Compound, Symmetry, Theory, Remark, net magnetic moment μ [μB/atom]
Fe₆Ga₃Al₂V, "Immm, No. 71", TASK, doubtful, 1.0